[HSE12] Zr3CoGe2 in Pnma, (001) surface, 15.6 Å film (remark: doubtful: it includes the strain energy of another functional's geometry): surface energy = 1.9 J/m²